Calculated properties

We ran r2SCAN on a nickel-on-iridium substitution in CsBaIrH₆ [No. 216] (1-in-8 replacement) and found that its lattice constant a is 8.358 angstrom, its ⟨d⟩ from the doped site to its 6 NNs is 1.558 angstrom and its per-atom volume change ΔV/V0 is -0.707 %.
When TbAu₂Si₂ [No. 139] is calculated with PBEsol, the lattice constant a is 4.239 angstrom, the lattice parameter c is 10.07 angstrom, the crystallographic density Dx is 11.18 g/cc, the ⟨dNN⟩ is 2.566 angstrom and the minimum atomic pair distance r_min is 2.284 angstrom. In experiments on it, a = 4.23, c = 10.16 Å (ThCr2Si2 type, X-ray powder diffraction).
When MgTi5 [P-6m2] is calculated with r2SCAN, the lattice constant a is 2.955 angstrom, the lattice parameter c is 14.29 angstrom, the crystallographic density Dx is 4.051 g/cc, the ⟨dNN⟩ is 2.842 angstrom and the minimum atomic pair distance r_min is 2.801 angstrom.
When a nickel-on-platinum substitution (site 5 of 5) in CrRhPt₁₄ [No. 123] (1-in-28 replacement) is calculated with PBEsol (remark: doubtful), the lattice constant a is 5.489 angstrom, the lattice parameter c is 7.775 angstrom, the ⟨d⟩ from the doped site to its 12 NNs is 2.709 angstrom and the per-atom volume change ΔV/V0 is -0.852 %.
We ran r2SCAN on D03 WTa3 [Fm-3m] and found that its lattice constant a is 6.534 angstrom, its crystallographic density Dx is 17.30 g/cc, its ⟨dNN⟩ is 2.829 angstrom and its average distance between Ta and its 8 nearest neighbours is 2.829 angstrom.
When a (001)-oriented film of CoNi₂Al₂ (ca. 7 Å thick, in the ordered crystal's own setting) is calculated with PBEsol, the lattice constant a is 2.797 angstrom, the ⟨dNN⟩ is 2.416 angstrom and the vertical height h between the lowest and highest atoms is 5.663 angstrom.
We ran PBEsol on a ruthenium-on-cobalt substitution in Fe₆Co₂PdNi₃ [No. 10] (1-in-4 replacement) and found that its lattice constant a is 5.033 angstrom, its unit-cell parameter b is 3.567 angstrom, its lattice parameter c is 7.915 angstrom, its ⟨d⟩ from the doped site to its 12 NNs is 2.553 angstrom and its per-atom volume change ΔV/V0 is 0.696 %.
When CaPt2Ga2 [P4/nmm] is calculated with r2SCAN, the lattice constant a is 4.133 angstrom and the lattice parameter c is 10.86 angstrom.
We ran r2SCAN on an arsenic-on-silicon substitution (8-fold site) in Hf₅Si₄ [No. 193] (dopant: As, 4.17%) and found that its lattice constant a is 8.115 angstrom, its lattice parameter c is 5.568 angstrom, its ⟨d⟩ from the doped site to its 8 NNs is 2.690 angstrom and its per-atom volume change ΔV/V0 is 0.313 %.
When double perovskite Ba₂CdTeO₆ is calculated with HSE06, the lattice constant a is 8.362 angstrom, the crystallographic density Dx is 6.938 g/cc, the ⟨dNN⟩ is 2.162 angstrom and the minimum atomic pair distance r_min is 1.920 angstrom.
We ran HSE06 on a selenium-on-sulfur substitution (site 2 of 2) in orthorhombic AGS (1-in-16 replacement) and found that its lattice constant a is 6.704 angstrom, its unit-cell parameter b is 8.096 angstrom, its lattice parameter c is 6.500 angstrom, its ⟨d⟩ from the doped site to its 4 NNs is 2.535 angstrom and its per-atom volume change ΔV/V0 is 0.908 %.
When Ba₂AgIn₂ [No. 12] is calculated with r2SCAN, the lattice constant a is 12.86 angstrom, the unit-cell parameter b is 5.311 angstrom and the lattice parameter c is 10.30 angstrom.
When Pt₂NiGa [No. 123] is calculated with r2SCAN, the lattice constant a is 3.894 angstrom and the lattice parameter c is 3.611 angstrom.
We ran r2SCAN on La2AuZnSi2 [P-6m2] and found that its lattice constant a is 4.278 angstrom, its lattice parameter c is 8.771 angstrom, its crystallographic density Dx is 7.122 g/cc, its ⟨dNN⟩ is 2.739 angstrom and its minimum atomic pair distance r_min is 2.470 angstrom.
We ran r2SCAN on Ge₅Si [No. 155] and found that its lattice constant a is 6.865 angstrom and its lattice parameter c is 19.66 angstrom.
We ran r2SCAN on a thallium-on-indium substitution (site 1 of 2) in Cu₂ZnIn₂S₅ [No. 1] (1-in-8 replacement) and found that its lattice constant a is 3.917 angstrom, its unit-cell parameter b is 5.486 angstrom, its lattice parameter c is 10.34 angstrom, its ⟨d⟩ from the doped site to its 4 NNs is 2.574 angstrom and its per-atom volume change ΔV/V0 is 0.522 %.
We ran r2SCAN on Cr substituting for Ir in MoIr3 [P63/mmc] (1 in 18) and found that its lattice constant a is 5.487 angstrom, its lattice parameter c is 4.377 angstrom, its ⟨d⟩ from the doped site to its 12 NNs is 2.693 angstrom and its per-atom volume change ΔV/V0 is -0.693 %.
We ran r2SCAN on Zr₄CSb₂As [No. 164] and found that its lattice constant a is 3.695 angstrom, its lattice parameter c is 13.66 angstrom, its crystallographic density Dx is 7.149 g/cc, its ⟨dNN⟩ is 2.637 angstrom and its minimum atomic pair distance r_min is 2.437 angstrom.
When RuIr₃O₈ [No. 148] is calculated with r2SCAN, the lattice constant a is 6.890 angstrom and the lattice parameter c is 8.429 angstrom.
When Ti₅CrC₂N₄ [No. 1] is calculated with r2SCAN, the lattice constant a is 3.006 angstrom, the unit-cell parameter b is 5.193 angstrom and the lattice parameter c is 7.937 angstrom.
When a lithium-on-copper substitution (site 3 of 3) in Y₂Cu₄SnGe₃ [No. 21] (1-in-12 replacement) is calculated with PBEsol, the lattice constant a is 5.776 angstrom, the unit-cell parameter b is 5.787 angstrom, the lattice parameter c is 10.35 angstrom, the ⟨d⟩ from the doped site to its 5 NNs is 2.524 angstrom and the per-atom volume change ΔV/V0 is 0.279 %.
We ran r2SCAN on Ti3Ag2 [I4/mmm] and found that its lattice constant a is 3.192 angstrom and its lattice parameter c is 16.64 angstrom.
When Ta₂Mo [No. 129] is calculated with r2SCAN, the lattice constant a is 3.231 angstrom and the lattice parameter c is 9.889 angstrom.
When Bi substituting for Nb (4-fold site) in Nb5Si3 [Fmmm] (1 in 20) is calculated with r2SCAN, the lattice constant a is 9.389 angstrom, the unit-cell parameter b is 9.391 angstrom, the lattice parameter c is 11.86 angstrom, the ⟨d⟩ from the doped site to its 4 NNs is 2.706 angstrom and the per-atom volume change ΔV/V0 is 1.524 %.
When S substituting for P (site 6 of 8) in InGaP2 [R3m] (4.17% S) is calculated with r2SCAN, the lattice constant a is 4.029 angstrom, the lattice parameter c is 78.87 angstrom, the ⟨d⟩ from the doped site to its 4 NNs is 2.556 angstrom and the per-atom volume change ΔV/V0 is 0.462 %.
We ran r2SCAN on a lanthanum-on-calcium substitution (18-fold site) in Ca₃Pt₄Zn₇ [No. 2] (1-in-6 replacement) and found that its lattice constant a is 4.282 angstrom, its unit-cell parameter b is 8.064 angstrom, its lattice parameter c is 8.361 angstrom, its ⟨d⟩ from the doped site to its 18 NNs is 3.389 angstrom and its per-atom volume change ΔV/V0 is 0.662 %.
When T-yttrium orthoniobate is calculated with r2SCAN, the lattice constant a is 5.198 angstrom and the lattice parameter c is 10.98 angstrom. Experiment gives YNbO4 (I41/a) a = 5.16, c = 10.91 Å (scheelite).
We ran r2SCAN on a nickel-on-gold substitution (9-fold site) in Sr₃Mg₄Au₄ [No. 71] (1-in-12 replacement) and found that its lattice constant a is 4.316 angstrom, its unit-cell parameter b is 8.268 angstrom, its lattice parameter c is 15.29 angstrom, its ⟨d⟩ from the doped site to its 9 NNs is 2.918 angstrom and its per-atom volume change ΔV/V0 is -0.899 %.
We ran r2SCAN on a lead-on-indium substitution (4-fold site) in CaIn₅O₈ [No. 216] (1-in-20 replacement) and found that its lattice constant a is 9.304 angstrom, its ⟨d⟩ from the doped site to its 4 NNs is 2.383 angstrom and its per-atom volume change ΔV/V0 is 0.890 %.
When Y₃AsS₂ [No. 71] is calculated with r2SCAN, the lattice constant a is 3.990 angstrom, the unit-cell parameter b is 5.633 angstrom and the lattice parameter c is 11.92 angstrom.
When a zinc-on-cobalt substitution (site 3 of 3) in Co₃NiSi₄ [No. 123] (1-in-12 replacement) is calculated with PBEsol, the lattice constant a is 3.946 angstrom, the lattice parameter c is 5.559 angstrom, the ⟨d⟩ from the doped site to its 8 NNs is 2.515 angstrom and the per-atom volume change ΔV/V0 is 1.762 %.
We ran HSE06 on PbB₂Se₄ [No. 97] and found that its lattice constant a is 7.535 angstrom, its lattice parameter c is 5.500 angstrom, its crystallographic density Dx is 5.794 g/cc, its ⟨dNN⟩ is 2.225 angstrom and its minimum atomic pair distance r_min is 2.062 angstrom.